Relaxed structures from a DFT study of F on O's site next to Fe on Ga's site in Ga2O3 (C2/m)

They can include metastable forms and reference structures, such as a clean host or a free molecule. Learned potentials proposed many of the starting structures, and made any amorphous part.

A periodic cell (FFeGa67O101, charge +2, net moment 4 μB), relaxed in HSE06:
170
Lattice="-3.3664 -4.563 -11.2802 -1.3865 -12.168 5.6401 -10.8923 6.084 -5.6401" pbc="T T T"
Ga -13.56 1.517 -15.266
O -13.112 -4.559 -13.474
O -13.113 -1.519 -13.483
O -13.107 1.516 -13.49
Ga -10.198 -3.042 -12.924
Ga -10.195 -0.003 -12.933
O -9.213 -4.571 -12.632
O -9.206 -1.521 -12.642
Ga -13.453 -6.076 -12.317
Ga -13.443 -3.035 -12.326
Ga -13.438 -0.001 -12.33
O -5.406 -4.571 -11.661
O -11.543 -6.08 -11.625
O -11.552 -3.041 -11.635
O -11.544 0.003 -11.644
O -7.449 -6.085 -10.975
O -13.608 -7.602 -10.909
O -13.611 -4.565 -10.91
O -7.46 -3.051 -10.924
O -13.602 -1.522 -10.918
Ga -5.556 -6.087 -10.266
Ga -11.694 -10.64 -10.235
Ga -11.735 -7.6 -10.241
Ga -11.735 -4.547 -10.231
Ga -5.576 -3.061 -10.239
Ga -11.711 -1.519 -10.23
Ga -11.716 1.511 -10.232
O -9.801 -7.591 -9.872
O -3.657 -6.089 -9.914
O -9.81 -4.528 -9.89
O -9.796 -1.517 -9.898
O -9.801 1.513 -9.911
Ga -8.867 -6.053 -9.846
Ga -8.795 -9.099 -9.634
Ga -8.788 -3.019 -9.618
Ga -8.814 0 -9.602
O -12.026 -12.15 -9.07
O -12.017 -9.111 -9.066
O -5.95 -7.6 -9.105
O -12.021 -6.087 -9.062
O -5.933 -4.587 -9.089
O -12.053 -3.04 -9.066
O -5.921 -1.55 -9.066
O -12.051 -0.003 -9.071
O -12.034 3.039 -9.083
F -8.337 -6.013 -8.002
O -8.338 -12.163 -7.834
O -8.393 -9.025 -7.773
O -8.344 -3.017 -7.834
O -8.337 0.024 -7.835
Ga -5.437 -7.609 -7.359
Ga -5.455 -13.689 -7.299
Ga -5.462 -10.647 -7.299
Ga -11.583 -9.142 -7.298
Ga -11.58 -6.066 -7.296
Ga -5.457 -4.571 -7.321
Ga -11.584 -3.031 -7.299
Ga -5.458 -1.536 -7.292
Ga -11.588 0.006 -7.297
Ga -11.579 3.046 -7.305
O -4.476 -12.163 -7.007
O -10.577 -10.643 -6.999
O -4.483 -9.121 -7.002
O -10.501 -7.601 -7.014
O -4.481 -6.094 -7.006
O -10.557 -4.564 -7.032
O -4.475 -3.06 -7.003
O -10.594 -1.515 -7
O -10.595 1.525 -7.008
O -10.587 4.567 -7.024
Ga -8.682 -13.71 -6.691
Ga -2.549 -3.047 -6.7
Ga -8.684 -1.47 -6.682
Ga -8.685 1.537 -6.662
Ga -8.695 -10.717 -6.62
Fe -8.714 -7.698 -6.57
Ga -8.712 -4.426 -6.608
O -6.899 -7.572 -6.117
O -6.8 -13.692 -6.002
O -6.818 -10.619 -5.998
O -12.917 -9.115 -6.017
O -12.912 -6.098 -6.018
O -6.848 -4.613 -6.042
O -6.805 -1.531 -5.992
O -6.795 1.524 -5.982
O -8.879 -6.175 -5.381
O -8.848 -12.179 -5.256
O -2.704 -4.561 -5.285
O -2.705 -1.528 -5.29
O -8.851 0.009 -5.265
O -8.839 3.053 -5.265
O -8.855 -9.16 -5.217
O -8.856 -3.035 -5.241
Ga -6.961 -12.209 -4.569
Ga -13.108 -7.611 -4.598
Ga -6.932 -6.069 -4.596
Ga -6.957 -3.011 -4.571
Ga -6.959 0.02 -4.578
Ga -6.948 3.05 -4.577
Ga -6.955 -9.194 -4.523
O -5.053 -15.222 -4.276
O -5.056 -12.175 -4.274
O -5.056 -9.127 -4.289
O -11.177 -7.618 -4.306
O -5.044 -6.094 -4.301
O -11.159 -4.567 -4.305
O -5.055 -3.053 -4.278
O -11.194 -1.51 -4.261
O -5.047 0.002 -4.27
O -11.192 1.526 -4.261
Ga -4.072 -13.698 -3.984
Ga -4.068 -10.655 -3.982
Ga -4.049 -7.614 -3.985
Ga -10.222 -6.099 -3.973
Ga -4.052 -4.569 -3.999
Ga -4.062 -1.524 -4.01
Ga -10.201 0.007 -3.971
Ga -10.19 3.041 -3.981
Ga -10.234 -9.14 -3.927
Ga -10.22 -3.029 -3.949
O -7.282 -7.605 -3.477
O -7.315 -4.571 -3.457
O -7.302 -10.687 -3.406
O -7.308 -1.508 -3.43
O -7.29 1.532 -3.418
O -3.602 -13.698 -2.214
O -3.601 -10.655 -2.212
O -9.718 -9.116 -2.184
O -3.607 -7.613 -2.211
O -9.717 -6.082 -2.22
O -3.609 -4.579 -2.221
O -9.733 -3.035 -2.189
O -3.592 -1.529 -2.24
O -3.586 1.52 -2.222
Ga -6.841 -7.61 -1.673
Ga -6.845 -4.564 -1.668
Ga -6.85 -1.516 -1.664
Ga -6.836 -10.665 -1.628
O -5.851 -12.187 -1.363
O -5.854 -9.131 -1.392
O -5.859 -6.085 -1.384
O -11.981 -4.56 -1.383
O -5.859 -3.04 -1.367
Ga -3.934 -12.178 -1.06
Ga -3.934 -9.135 -1.054
Ga -3.941 -6.096 -1.055
Ga -3.923 -3.051 -1.095
Ga -3.917 -0.002 -1.094
Ga -10.065 -7.594 -1.028
Ga -10.074 -4.561 -1.042
O -2.035 -9.137 -0.369
O -8.17 -7.59 -0.361
O -2.049 -6.081 -0.365
O -8.178 -4.557 -0.357
O -2.044 -3.044 -0.383
O -4.088 -10.657 0.351
O -4.095 -7.608 0.357
O -10.226 -6.075 0.363
O -4.101 -4.554 0.358
Ga -2.205 -10.642 1.04
Ga -2.214 -7.598 1.049
Ga -2.204 -4.566 1.023
O -6.417 -9.117 1.368
O -6.402 -6.059 1.414
Ga -5.438 -10.646 1.643
Ga -5.427 -7.601 1.665
O -2.518 -12.167 2.19
O -2.532 -9.127 2.2
O -2.579 -6.069 2.21
Ga -2.074 -12.167 3.971

A periodic cell (FFeGa67O101, charge +1, net moment 5 μB), relaxed in HSE06:
170
Lattice="-3.3664 -4.563 -11.2802 -1.3865 -12.168 5.6401 -10.8923 6.084 -5.6401" pbc="T T T"
Ga -13.555 1.522 -15.26
O -13.102 -4.562 -13.479
O -13.102 -1.519 -13.483
O -13.097 1.523 -13.486
Ga -10.201 -3.046 -12.931
Ga -10.202 -0.003 -12.94
O -9.214 -4.571 -12.629
O -9.215 -1.524 -12.645
Ga -13.451 -6.077 -12.316
Ga -13.44 -3.038 -12.327
Ga -13.435 0.002 -12.328
O -11.542 -6.084 -11.632
O -5.408 -4.568 -11.649
O -11.549 -3.047 -11.637
O -11.545 -0.002 -11.642
O -7.45 -6.088 -10.952
O -13.611 -7.603 -10.912
O -13.61 -4.566 -10.915
O -7.466 -3.053 -10.912
O -13.599 -1.522 -10.918
Ga -11.707 -10.652 -10.241
Ga -11.735 -7.612 -10.237
Ga -5.555 -6.087 -10.241
Ga -11.734 -4.554 -10.234
Ga -5.575 -3.05 -10.235
Ga -11.708 -1.52 -10.232
Ga -11.713 1.518 -10.233
O -9.805 -7.623 -9.88
O -3.652 -6.082 -9.909
O -9.806 -4.55 -9.883
O -9.791 -1.526 -9.896
O -9.8 1.516 -9.909
Ga -8.873 -6.085 -9.823
Ga -8.795 -9.146 -9.626
Ga -8.792 -3.036 -9.599
Ga -8.809 -0.001 -9.618
O -12.045 -12.166 -9.075
O -12.051 -9.132 -9.082
O -5.927 -7.595 -9.075
O -12.047 -6.082 -9.08
O -5.93 -4.576 -9.079
O -12.05 -3.041 -9.071
O -5.922 -1.532 -9.071
O -12.047 -0.002 -9.073
O -12.034 3.045 -9.077
F -8.34 -6.074 -7.979
O -8.346 -12.191 -7.851
O -8.353 -9.151 -7.841
O -8.364 -3.046 -7.813
O -8.344 0.013 -7.845
Ga -5.458 -13.688 -7.298
Ga -5.457 -10.645 -7.301
Ga -11.605 -9.135 -7.309
Ga -5.436 -7.604 -7.305
Ga -11.612 -6.079 -7.305
Ga -5.449 -4.56 -7.31
Ga -11.588 -3.039 -7.3
Ga -5.456 -1.523 -7.297
Ga -11.593 0.001 -7.297
Ga -11.584 3.044 -7.299
O -4.471 -12.165 -7.01
O -10.597 -10.646 -7.011
O -4.464 -9.127 -7.01
O -10.606 -7.599 -7.043
O -4.461 -6.077 -7.012
O -10.581 -4.573 -7.034
O -4.467 -3.043 -7.008
O -10.6 -1.52 -7.003
O -10.6 1.521 -7.008
O -10.595 4.565 -7.015
Ga -8.69 -13.706 -6.684
Ga -8.686 -10.699 -6.689
Ga -2.547 -3.042 -6.689
Ga -8.688 -1.483 -6.683
Ga -8.689 1.53 -6.674
Fe -8.732 -7.724 -6.591
Ga -8.737 -4.448 -6.545
O -6.802 -13.695 -6
O -6.805 -10.641 -6.002
O -12.931 -9.123 -6.005
O -6.8 -7.583 -6.021
O -12.935 -6.081 -6.004
O -6.827 -4.579 -6.036
O -6.802 -1.526 -5.998
O -6.797 1.521 -5.996
O -8.85 -12.175 -5.276
O -8.864 -6.05 -5.326
O -2.704 -4.56 -5.279
O -2.706 -1.521 -5.282
O -8.852 0.007 -5.272
O -8.846 3.045 -5.271
O -8.856 -9.158 -5.237
O -8.86 -3.011 -5.231
Ga -6.962 -12.18 -4.585
Ga -6.941 -9.145 -4.571
Ga -13.096 -7.604 -4.596
Ga -6.94 -6.082 -4.609
Ga -6.945 -3.022 -4.575
Ga -6.957 0.012 -4.59
Ga -6.959 3.042 -4.587
O -5.05 -15.217 -4.267
O -5.052 -12.172 -4.269
O -5.04 -9.126 -4.273
O -11.168 -7.6 -4.294
O -5.037 -6.086 -4.28
O -11.178 -4.552 -4.286
O -5.042 -3.046 -4.275
O -11.194 -1.505 -4.263
O -5.045 -0.002 -4.267
O -11.188 1.529 -4.264
Ga -4.067 -13.693 -3.978
Ga -4.062 -10.654 -3.978
Ga -4.047 -7.607 -3.983
Ga -10.199 -6.073 -3.982
Ga -4.05 -4.567 -3.99
Ga -4.052 -1.521 -3.995
Ga -10.198 0.011 -3.974
Ga -10.19 3.044 -3.977
Ga -10.221 -9.133 -3.948
Ga -10.225 -3.022 -3.945
O -7.301 -7.6 -3.454
O -7.293 -10.657 -3.428
O -7.287 -4.562 -3.45
O -7.297 -1.511 -3.434
O -7.293 1.521 -3.425
O -3.597 -13.69 -2.207
O -3.598 -10.651 -2.206
O -9.733 -9.121 -2.192
O -3.597 -7.608 -2.208
O -9.731 -6.078 -2.214
O -3.595 -4.57 -2.215
O -9.735 -3.034 -2.189
O -3.59 -1.527 -2.222
O -3.595 1.517 -2.212
Ga -6.838 -10.649 -1.65
Ga -6.842 -7.602 -1.67
Ga -6.838 -4.561 -1.665
Ga -6.847 -1.519 -1.667
O -5.853 -12.172 -1.366
O -5.852 -9.123 -1.382
O -5.851 -6.082 -1.381
O -11.988 -4.559 -1.375
O -5.851 -3.037 -1.36
Ga -3.935 -9.128 -1.051
Ga -3.935 -6.09 -1.052
Ga -3.921 -3.052 -1.077
Ga -3.92 -0.001 -1.074
Ga -3.939 -12.17 -1.048
Ga -10.071 -7.597 -1.041
Ga -10.076 -4.562 -1.043
O -2.039 -9.131 -0.367
O -8.182 -7.6 -0.368
O -2.047 -6.081 -0.364
O -8.182 -4.558 -0.366
O -2.041 -3.04 -0.367
O -4.097 -10.647 0.36
O -4.097 -7.608 0.359
O -10.235 -6.081 0.359
O -4.097 -4.557 0.356
Ga -2.21 -10.642 1.045
Ga -2.213 -7.598 1.047
Ga -2.208 -4.56 1.045
O -6.432 -9.131 1.365
O -6.426 -6.091 1.37
Ga -5.443 -10.649 1.652
Ga -5.442 -7.615 1.653
O -2.531 -12.166 2.2
O -2.539 -9.123 2.203
O -2.558 -6.076 2.206
Ga -2.078 -12.166 3.977

A periodic cell (FFeGa67O101, net moment 4 μB), relaxed in HSE06:
170
Lattice="-3.3664 -4.563 -11.2802 -1.3865 -12.168 5.6401 -10.8923 6.084 -5.6401" pbc="T T T"
Ga -13.547 1.521 -15.259
O -13.101 -4.565 -13.485
O -13.102 -1.523 -13.484
O -13.095 1.521 -13.483
Ga -10.207 -3.049 -12.933
Ga -10.208 -0.005 -12.942
O -9.214 -4.57 -12.636
O -9.225 -1.529 -12.643
Ga -13.449 -6.082 -12.32
Ga -13.449 -3.041 -12.33
Ga -13.44 -0.001 -12.326
O -11.542 -6.085 -11.641
O -5.404 -4.567 -11.648
O -11.558 -3.048 -11.642
O -11.553 -0.009 -11.642
O -13.604 -7.606 -10.917
O -7.448 -6.083 -10.947
O -13.617 -4.564 -10.919
O -7.467 -3.058 -10.906
O -13.609 -1.524 -10.918
Ga -11.708 -10.656 -10.242
Ga -11.726 -7.615 -10.231
Ga -5.551 -6.084 -10.234
Ga -11.74 -4.552 -10.24
Ga -5.566 -3.044 -10.237
Ga -11.716 -1.518 -10.235
Ga -11.713 1.52 -10.232
O -9.795 -7.626 -9.874
O -3.645 -6.082 -9.91
O -9.816 -4.546 -9.905
O -9.8 -1.527 -9.897
O -9.812 1.511 -9.899
Ga -8.873 -6.08 -9.812
Ga -8.785 -9.161 -9.604
Ga -8.801 -3.037 -9.599
Ga -8.811 -0.001 -9.626
O -12.055 -12.174 -9.078
O -12.064 -9.14 -9.091
O -5.917 -7.591 -9.07
O -12.06 -6.075 -9.093
O -5.905 -4.567 -9.081
O -12.058 -3.038 -9.075
O -5.908 -1.531 -9.07
O -12.059 -0.001 -9.075
O -12.04 3.048 -9.075
F -8.299 -5.938 -8.014
O -8.28 -9.249 -7.878
O -8.355 -12.203 -7.841
O -8.372 -3.035 -7.815
O -8.35 0.012 -7.847
Ga -5.456 -13.69 -7.297
Ga -5.463 -10.65 -7.301
Ga -11.603 -9.131 -7.313
Ga -5.45 -7.607 -7.288
Ga -11.619 -6.082 -7.313
Ga -5.441 -4.556 -7.307
Ga -11.592 -3.039 -7.304
Ga -5.447 -1.52 -7.298
Ga -11.598 0.002 -7.302
Ga -11.583 3.043 -7.3
O -10.654 -7.597 -7.064
O -4.464 -12.171 -7.017
O -10.614 -10.652 -7.016
O -4.465 -9.132 -7.019
O -4.458 -6.078 -7.018
O -10.591 -4.569 -7.04
O -4.454 -3.038 -7.009
O -10.606 -1.517 -7.008
O -10.605 1.519 -7.007
O -10.597 4.564 -7.011
Ga -8.695 -13.699 -6.674
Ga -8.684 -10.666 -6.686
Ga -2.54 -3.042 -6.684
Ga -8.69 -1.483 -6.683
Ga -8.69 1.53 -6.683
Fe -8.722 -7.672 -6.633
Ga -8.734 -4.453 -6.547
O -6.794 -13.709 -5.998
O -6.775 -10.682 -5.987
O -12.937 -9.13 -5.999
O -6.76 -7.581 -5.976
O -12.94 -6.07 -6
O -6.806 -4.545 -6.033
O -6.795 -1.515 -6.002
O -6.794 1.519 -5.998
O -8.849 -12.204 -5.272
O -8.845 -5.952 -5.28
O -2.708 -4.562 -5.278
O -2.698 -1.518 -5.278
O -8.852 0.009 -5.275
O -8.847 3.039 -5.273
O -8.834 -9.266 -5.219
O -8.857 -2.99 -5.239
Ga -6.955 -12.173 -4.59
Ga -6.97 -9.138 -4.59
Ga -13.079 -7.606 -4.598
Ga -6.957 -6.088 -4.611
Ga -6.936 -3.026 -4.585
Ga -6.953 0.01 -4.596
Ga -6.96 3.04 -4.591
O -5.037 -15.216 -4.266
O -5.039 -12.181 -4.263
O -5.05 -9.127 -4.262
O -11.154 -7.606 -4.288
O -5.042 -6.079 -4.269
O -11.185 -4.551 -4.279
O -5.031 -3.035 -4.273
O -11.189 -1.51 -4.271
O -5.04 0.001 -4.262
O -11.187 1.528 -4.269
Ga -4.051 -13.695 -3.975
Ga -4.071 -10.65 -3.977
Ga -10.19 -9.145 -3.975
Ga -4.063 -7.606 -3.983
Ga -10.186 -6.071 -3.991
Ga -4.053 -4.564 -3.986
Ga -10.218 -3.028 -3.954
Ga -4.041 -1.515 -3.989
Ga -10.201 0.008 -3.978
Ga -10.19 3.042 -3.978
O -7.268 -10.666 -3.417
O -7.321 -7.6 -3.439
O -7.264 -4.548 -3.442
O -7.29 -1.511 -3.439
O -7.295 1.518 -3.429
O -3.585 -13.689 -2.202
O -3.601 -10.648 -2.203
O -9.744 -9.126 -2.197
O -3.6 -7.605 -2.207
O -9.737 -6.078 -2.212
O -3.592 -4.565 -2.213
O -9.731 -3.037 -2.195
O -3.587 -1.523 -2.215
O -3.598 1.518 -2.204
Ga -6.842 -7.601 -1.669
Ga -6.829 -4.558 -1.661
Ga -6.845 -1.519 -1.671
Ga -6.828 -10.648 -1.647
O -5.844 -12.172 -1.354
O -5.851 -9.119 -1.367
O -5.847 -6.083 -1.381
O -11.984 -4.561 -1.374
O -5.846 -3.031 -1.354
Ga -10.07 -7.601 -1.053
Ga -3.918 -3.051 -1.068
Ga -3.92 0.001 -1.065
Ga -3.933 -12.168 -1.043
Ga -3.937 -9.123 -1.047
Ga -3.935 -6.086 -1.047
Ga -10.071 -4.564 -1.046
O -2.042 -9.125 -0.368
O -8.186 -7.606 -0.37
O -2.048 -6.082 -0.367
O -8.179 -4.557 -0.37
O -2.038 -3.037 -0.363
O -4.098 -10.641 0.367
O -4.098 -7.606 0.367
O -10.233 -6.085 0.355
O -4.095 -4.557 0.352
Ga -2.209 -10.644 1.047
Ga -2.21 -7.602 1.044
Ga -2.212 -4.559 1.053
O -6.435 -6.097 1.345
O -6.435 -9.129 1.37
Ga -5.443 -10.643 1.66
Ga -5.445 -7.61 1.667
O -2.529 -12.171 2.203
O -2.539 -9.125 2.205
O -2.53 -6.086 2.198
Ga -2.075 -12.167 3.978

A periodic cell (FFeGa67O101, charge +2, net moment 4 μB), relaxed in DD-r2SCAN (26.5% exact exchange):
170
Lattice="-3.3153 -4.5262 -11.2031 -1.3831 -12.0698 5.6015 -10.7797 6.0349 -5.6015" pbc="T T T"
Ga -13.401 1.504 -15.159
O -12.956 -4.523 -13.382
O -12.959 -1.508 -13.39
O -12.951 1.505 -13.396
Ga -10.086 -3.018 -12.836
Ga -10.083 -0.003 -12.844
O -9.096 -1.509 -12.557
O -9.104 -4.534 -12.545
Ga -13.304 -6.027 -12.231
Ga -13.292 -3.012 -12.24
Ga -13.287 -0.001 -12.244
O -5.334 -4.534 -11.574
O -11.42 -3.018 -11.551
O -11.413 0.003 -11.559
O -11.412 -6.031 -11.541
O -7.364 -6.037 -10.897
O -7.375 -3.028 -10.852
O -13.465 -7.541 -10.838
O -13.467 -4.529 -10.838
O -13.457 -1.51 -10.846
Ga -11.57 -10.557 -10.164
Ga -11.609 -7.54 -10.171
Ga -5.49 -6.038 -10.193
Ga -11.609 -4.511 -10.161
Ga -5.509 -3.036 -10.168
Ga -11.585 -1.507 -10.16
Ga -11.589 1.499 -10.161
O -9.695 -7.533 -9.799
Ga -8.765 -6.007 -9.771
O -3.609 -6.039 -9.84
O -9.702 -4.493 -9.813
O -9.689 -1.506 -9.826
O -9.694 1.501 -9.84
Ga -8.692 -9.031 -9.567
Ga -8.684 -2.995 -9.55
Ga -8.71 -0.001 -9.537
O -11.908 -12.054 -9.007
O -11.901 -9.04 -9.004
O -5.89 -7.538 -9.038
O -11.904 -6.038 -9.001
O -5.875 -4.551 -9.022
O -11.932 -3.016 -9.003
O -5.86 -1.537 -9.003
O -11.93 -0.003 -9.007
O -11.913 3.015 -9.018
F -8.247 -5.977 -7.934
O -8.24 -12.065 -7.782
O -8.246 -2.996 -7.779
O -8.239 0.022 -7.782
O -8.289 -8.964 -7.726
Ga -5.371 -7.549 -7.306
Ga -5.396 -4.533 -7.267
Ga -11.464 3.02 -7.253
Ga -5.397 -13.58 -7.248
Ga -5.404 -10.563 -7.248
Ga -11.472 -9.07 -7.249
Ga -11.47 -6.018 -7.249
Ga -11.469 -3.009 -7.248
Ga -5.4 -1.522 -7.242
Ga -11.473 0.004 -7.246
O -4.419 -12.066 -6.961
O -10.466 -10.557 -6.954
O -4.424 -9.05 -6.956
O -10.399 -7.541 -6.975
O -4.422 -6.043 -6.959
O -10.447 -4.53 -6.987
O -4.419 -3.033 -6.957
O -10.481 -1.505 -6.954
O -10.482 1.512 -6.961
O -10.474 4.529 -6.976
Ga -2.513 -3.021 -6.651
Ga -8.588 -13.599 -6.644
Ga -8.601 -10.628 -6.58
Ga -8.62 -4.393 -6.562
Ga -8.591 -1.46 -6.634
Ga -8.591 1.523 -6.617
Fe -8.621 -7.629 -6.528
O -6.814 -7.514 -6.067
O -6.725 -13.582 -5.956
O -6.742 -10.536 -5.952
O -12.785 -9.041 -5.97
O -12.781 -6.049 -5.971
O -6.771 -4.577 -5.997
O -6.729 -1.519 -5.947
O -6.72 1.511 -5.937
O -8.789 -6.116 -5.342
O -2.673 -4.524 -5.251
O -2.674 -1.515 -5.255
O -8.759 -12.08 -5.225
O -8.766 -9.082 -5.189
O -8.768 -3.009 -5.209
O -8.762 0.009 -5.232
O -8.751 3.027 -5.232
Ga -12.978 -7.549 -4.565
Ga -6.86 -6.018 -4.561
Ga -6.891 -12.108 -4.539
Ga -6.885 -9.118 -4.495
Ga -6.887 -2.987 -4.541
Ga -6.889 0.019 -4.547
Ga -6.878 3.025 -4.546
O -5.003 -9.052 -4.257
O -11.065 -7.554 -4.274
O -4.991 -6.046 -4.269
O -11.049 -4.528 -4.272
O -5.002 -15.1 -4.241
O -5.005 -12.076 -4.241
O -5.003 -3.03 -4.245
O -11.085 -1.497 -4.228
O -4.996 0 -4.237
O -11.083 1.515 -4.227
Ga -4.023 -13.587 -3.955
Ga -4.019 -10.568 -3.953
Ga -3.998 -7.553 -3.956
Ga -4.002 -4.533 -3.969
Ga -4.013 -1.513 -3.979
Ga -10.083 3.017 -3.952
Ga -10.125 -9.066 -3.901
Ga -10.114 -6.047 -3.943
Ga -10.113 -3.002 -3.92
Ga -10.093 0.009 -3.942
O -7.217 -7.542 -3.452
O -7.237 -10.599 -3.384
O -7.249 -4.533 -3.432
O -7.242 -1.496 -3.405
O -7.226 1.519 -3.393
O -3.556 -13.586 -2.198
O -3.556 -10.569 -2.197
O -9.615 -9.043 -2.17
O -3.561 -7.551 -2.194
O -9.614 -6.033 -2.202
O -3.563 -4.542 -2.204
O -9.629 -3.011 -2.174
O -3.548 -1.517 -2.221
O -3.542 1.508 -2.206
Ga -6.78 -7.548 -1.662
Ga -6.784 -4.526 -1.656
Ga -6.789 -1.504 -1.653
Ga -6.775 -10.578 -1.618
O -5.793 -12.088 -1.356
O -5.796 -9.057 -1.385
O -5.8 -6.036 -1.378
O -11.865 -4.524 -1.375
O -5.801 -3.015 -1.359
Ga -3.885 -3.027 -1.084
Ga -3.879 -0.002 -1.083
Ga -3.895 -12.079 -1.049
Ga -3.895 -9.061 -1.045
Ga -9.968 -7.534 -1.02
Ga -3.901 -6.047 -1.046
Ga -9.977 -4.525 -1.033
O -2.014 -9.063 -0.361
O -8.091 -7.53 -0.355
O -2.028 -6.033 -0.357
O -2.023 -3.02 -0.373
O -8.098 -4.52 -0.35
O -4.055 -10.571 0.347
O -4.061 -7.547 0.352
O -10.135 -6.027 0.358
O -4.068 -4.518 0.352
Ga -2.189 -10.556 1.034
Ga -2.198 -7.537 1.042
Ga -2.189 -4.529 1.018
O -6.364 -9.046 1.362
O -6.35 -6.014 1.405
Ga -5.387 -10.562 1.634
Ga -5.377 -7.542 1.653
O -2.507 -12.069 2.178
O -2.522 -9.053 2.187
O -2.569 -6.019 2.197
Ga -2.068 -12.069 3.946

A periodic cell (FFeGa67O101, charge +1, net moment 5 μB), relaxed in DD-r2SCAN (26.5% exact exchange):
170
Lattice="-3.3153 -4.5262 -11.2031 -1.3831 -12.0698 5.6015 -10.7797 6.0349 -5.6015" pbc="T T T"
Ga -13.395 1.509 -15.154
O -12.946 -4.527 -13.388
O -12.947 -1.508 -13.391
O -12.942 1.511 -13.393
Ga -10.089 -0.004 -12.852
Ga -10.087 -3.022 -12.843
O -9.104 -1.513 -12.561
O -9.104 -4.535 -12.544
Ga -13.301 -6.029 -12.231
Ga -13.289 -3.015 -12.242
Ga -13.283 0.001 -12.242
O -5.335 -4.532 -11.564
O -11.417 -3.023 -11.553
O -11.413 -0.002 -11.558
O -11.41 -6.036 -11.548
O -7.364 -6.04 -10.877
O -13.467 -7.543 -10.841
O -13.466 -4.529 -10.844
O -7.379 -3.029 -10.841
O -13.454 -1.511 -10.847
Ga -11.581 -10.567 -10.171
Ga -11.609 -7.552 -10.166
Ga -5.488 -6.038 -10.17
Ga -11.607 -4.517 -10.164
Ga -5.507 -3.026 -10.165
Ga -11.582 -1.508 -10.162
Ga -11.587 1.506 -10.162
O -9.697 -7.562 -9.807
Ga -8.771 -6.036 -9.751
O -3.604 -6.034 -9.836
O -9.699 -4.513 -9.81
O -9.684 -1.514 -9.826
O -9.693 1.503 -9.838
Ga -8.692 -9.074 -9.56
Ga -8.705 -0.001 -9.552
Ga -8.688 -3.011 -9.534
O -11.924 -12.069 -9.013
O -11.932 -9.059 -9.02
O -5.866 -7.534 -9.01
O -11.928 -6.033 -9.019
O -5.869 -4.54 -9.014
O -11.93 -3.017 -9.009
O -5.859 -1.521 -9.008
O -11.927 -0.002 -9.01
O -11.914 3.02 -9.013
F -8.247 -6.025 -7.917
O -8.247 -12.092 -7.797
O -8.251 -9.08 -7.791
O -8.264 -3.023 -7.761
O -8.245 0.012 -7.791
Ga -5.398 -10.561 -7.251
Ga -11.49 -9.063 -7.26
Ga -5.372 -7.544 -7.255
Ga -11.5 -6.03 -7.257
Ga -5.388 -4.524 -7.259
Ga -11.472 -3.015 -7.251
Ga -5.399 -13.578 -7.248
Ga -5.397 -1.511 -7.248
Ga -11.476 0 -7.247
Ga -11.467 3.018 -7.248
O -4.414 -12.069 -6.964
O -10.485 -10.56 -6.966
O -4.406 -9.056 -6.965
O -10.499 -7.538 -7
O -4.402 -6.029 -6.966
O -10.469 -4.538 -6.99
O -4.41 -3.019 -6.962
O -10.486 -1.509 -6.958
O -10.487 1.508 -6.962
O -10.482 4.527 -6.969
Ga -8.595 -13.595 -6.638
Ga -8.591 -10.61 -6.642
Fe -8.635 -7.651 -6.551
Ga -2.51 -3.017 -6.642
Ga -8.593 -1.472 -6.636
Ga -8.594 1.517 -6.629
Ga -8.641 -4.414 -6.505
O -6.725 -13.586 -5.955
O -6.727 -10.557 -5.956
O -12.798 -9.05 -5.959
O -6.72 -7.521 -5.977
O -12.802 -6.031 -5.958
O -6.75 -4.543 -5.992
O -6.726 -1.515 -5.954
O -6.721 1.507 -5.952
O -8.774 -6.002 -5.292
O -8.761 -12.078 -5.243
O -8.765 -9.086 -5.206
O -2.672 -4.524 -5.246
O -8.77 -2.987 -5.2
O -2.674 -1.51 -5.248
O -8.762 0.007 -5.239
O -8.757 3.019 -5.238
Ga -6.891 -12.082 -4.555
Ga -12.966 -7.543 -4.564
Ga -6.867 -6.033 -4.576
Ga -6.886 0.011 -4.559
Ga -6.887 3.017 -4.557
Ga -6.871 -9.072 -4.541
Ga -6.875 -2.998 -4.546
O -11.056 -7.54 -4.262
O -11.066 -4.516 -4.254
O -4.998 -15.095 -4.233
O -4.999 -12.075 -4.237
O -4.988 -9.053 -4.241
O -4.984 -6.037 -4.248
O -4.989 -3.022 -4.243
O -11.083 -1.493 -4.231
O -4.993 -0.004 -4.234
O -11.078 1.517 -4.231
Ga -4.013 -10.568 -3.95
Ga -3.997 -7.546 -3.954
Ga -10.091 -6.024 -3.954
Ga -3.999 -4.531 -3.961
Ga -4.003 -1.51 -3.965
Ga -4.017 -13.584 -3.949
Ga -10.111 -9.06 -3.922
Ga -10.116 -2.998 -3.918
Ga -10.091 0.01 -3.946
Ga -10.082 3.019 -3.949
O -7.226 -10.572 -3.403
O -7.235 -7.539 -3.43
O -7.221 -4.525 -3.426
O -7.23 -1.5 -3.411
O -7.227 1.508 -3.402
O -3.55 -13.579 -2.191
O -3.553 -10.566 -2.191
O -9.63 -9.048 -2.178
O -3.551 -7.547 -2.192
O -9.628 -6.029 -2.198
O -3.549 -4.534 -2.199
O -9.63 -3.011 -2.174
O -3.546 -1.515 -2.205
O -3.55 1.504 -2.197
Ga -6.78 -7.542 -1.659
Ga -6.777 -4.525 -1.654
Ga -6.786 -1.507 -1.656
Ga -6.776 -10.563 -1.639
O -5.794 -12.075 -1.359
O -5.793 -9.05 -1.375
O -5.792 -6.034 -1.375
O -11.87 -4.523 -1.368
O -5.793 -3.013 -1.353
Ga -3.881 -3.029 -1.067
Ga -3.88 -0.001 -1.065
Ga -3.9 -12.072 -1.039
Ga -3.895 -9.055 -1.043
Ga -9.973 -7.537 -1.034
Ga -3.895 -6.041 -1.044
Ga -9.978 -4.526 -1.035
O -2.017 -9.057 -0.361
O -8.102 -7.54 -0.362
O -2.025 -6.033 -0.357
O -8.101 -4.522 -0.359
O -2.02 -3.016 -0.359
O -4.063 -10.561 0.355
O -4.062 -7.547 0.353
O -10.142 -6.033 0.353
O -4.063 -4.521 0.35
Ga -2.193 -10.557 1.038
Ga -2.196 -7.538 1.039
Ga -2.191 -4.524 1.038
O -6.377 -9.058 1.359
O -6.371 -6.043 1.362
Ga -5.391 -10.564 1.642
Ga -5.389 -7.555 1.643
O -2.519 -12.069 2.187
O -2.526 -9.05 2.189
O -2.545 -6.028 2.191
Ga -2.071 -12.069 3.951
